According to PBEsol, In7AlP7As [Pm] (biaxially strained by +1.5% in the (001) plane, cell otherwise fixed) has a hole conductivity effective mass (directional harmonic mean) of 0.122 m₀, an energy relative to the unstrained structure of 5.475 meV atom⁻¹ and a mean in-plane normal stress in the tension-positive convention of 2.290 GPa.

At the PBEsol level, alpha-cristobalite-like CO2 [P4_12_12] ((001) plane strained biaxially by -3.6%) shows a hole conductivity effective mass (directional harmonic mean) of 1.402 m₀, an energy relative to the unstrained structure of 22.97 meV atom⁻¹ and a mean in-plane normal stress in the tension-positive convention of -13.51 GPa.

At the revPBE level, the lanthanum yttrium oxide La3YO6 [P3m1] (uniaxial strain ∥ [1-100]: -3%, transverse dimensions constant) (remark: doubtful) shows a hole conductivity effective mass (directional harmonic mean) of 2.215 m₀.

At the PBEsol level, Mg2Cd4Se3Te3 [P3m1] shows a hole conductivity effective mass (directional harmonic mean) of 0.249 m₀.

At the GLLB-SC level, the hafnium zirconium oxide HfZrO4 [P-4m2] (under +3.38% shear between [110] and [001]) (remark: doubtful) shows a hole conductivity effective mass (directional harmonic mean) of 1.784 m₀.

At the r²SCAN level, Ta2Nb4S15 [Cm] (remark: doubtful) shows a hole conductivity effective mass (directional harmonic mean) of 1.750 m₀.

At the mBJ level, Sc5AlIn2N8 [P2] (-2.25% biaxial strain in the (001) plane, other dimensions held) shows a hole conductivity effective mass (directional harmonic mean) of 0.919 m₀.

At the LDA level, Sn3S4Se2 [P-3m1] (biaxially strained by +1.5% in the (0001) plane, cell otherwise fixed) shows a hole conductivity effective mass (directional harmonic mean) of 0.678 m₀.

At the r²SCAN level, CdZn3S2Se2 [R3m] shows a hole conductivity effective mass (directional harmonic mean) of 0.331 m₀.

According to PBE, the gallium aluminum nitride GaAlN2 [Cm] (biaxially strained by +2% in the (010) plane, cell otherwise fixed) has a hole conductivity effective mass (directional harmonic mean) of 0.578 m₀, an energy relative to the unstrained structure of 11.66 meV atom⁻¹ and a mean in-plane normal stress in the tension-positive convention of 8.187 GPa.

At the GFN1-xTB (tight binding) level, 21R-SiC [R3m] (+6.75% shear strain between [0001] and [1-100]) shows a hole conductivity effective mass (directional harmonic mean) of 0.893 m₀. Experiment gives unstrained SiC (α, hexagonal, P63mc) a hole mass of 1 m_e.

According to PBE, the zirconium titanium oxide ZrTi3O8 [C222] ([010] axis strained uniaxially by +1%) (remark: doubtful) has a hole conductivity effective mass (directional harmonic mean) of 2.797 m₀.

According to PBE, LuSc3O6 [R3] (remark: doubtful) has a hole conductivity effective mass (directional harmonic mean) of 2.268 m₀.

According to PBEsol, the tin cadmium selenide SnCdSe2 [R3m] has a hole conductivity effective mass (directional harmonic mean) of 0.684 m₀, a VRH shear modulus G of 13.40 GPa, a Young's modulus (Voigt–Reuss–Hill average) of 36.27 GPa, a Voigt-Reuss-Hill Poisson ratio ν_VRH of 0.353 and a polycrystalline longitudinal sound velocity of 3.227 km s⁻¹.

At the mBJ level, Zn6GaAl3O12 [Cm] shows a hole conductivity effective mass (directional harmonic mean) of 1.806 m₀.

At the PBE+SOC level, zinc-blende InP [F-43m] shows a hole conductivity effective mass (directional harmonic mean) of 0.092 m₀. Experimentally, InP (F-43m) has a hole mass of 0.6 m_e (zincblende).